Calculated properties

* SrLi3 (space group Pm-3m): WC (remark: doubtful: it includes the strain energy of another functional's geometry) ΔE_mix vs. Fm3̄m Sr and Fm3̄m Li 105.7 meV atom⁻¹
* SrLi (space group P4/mmm, No. 123): SCAN (remark: doubtful: it includes the strain energy of another functional's geometry) ΔE_mix vs. Fm3̄m Sr and Fm3̄m Li 7.130 meV atom⁻¹